formula	space group	case	functional	Au quadrupole splitting [mm/s]	electric field gradient (EFG) V<sub>zz</sub> at gold nuclei [×10²¹ V/m²]	gold electric field gradient (EFG) asymmetry parameter
AuIn2S3Cl	R-3m	197Au Mössbauer spectrum	r2SCAN	4.32	40.7	0.00
Mg<sub>3</sub>PtAu<sub>2</sub>Ga<sub>3</sub>	P-62m, #189	197Au Mössbauer spectrum	r2SCAN	2.69	25.3	0.00